Computed values

Formula; Space group; System; Theory; Result
Sc3ZnAl2; P4/mmm; -; r2SCAN; lowest optical phonon frequency at Γ (imaginary shown as negative) 118.2 1/cm
RhIrCu6; P4/mmm; -; HISS; calculated band gap 0.00 eV
trigonal HfMoSi₂C₄; No. 156; +1% biaxial strain in the (0001) plane; HSE06; calculated band gap 0.00 eV
triclinic Mg₄Hg₂Te₃S₃; No. 1; -; HSE06; calculated band gap 1.90 eV
rhombohedral CIN; No. 160; at 1 GPa; HSE06+D3; calculated band gap 5.57 eV
tetragonal Zr₂ZnSi; No. 123; -; optPBE-vdW; volume per atom 18.4 A^3/atom
CrB-type YGe; -; +1.2% shear strain between [010] and [100]; PBEsol; lowest optical phonon frequency at Γ (imaginary shown as negative) 108.5 1/cm
In3Ga2B2N7; R3m; -; r2SCAN; lowest optical phonon frequency at Γ (imaginary shown as negative) -180.4 1/cm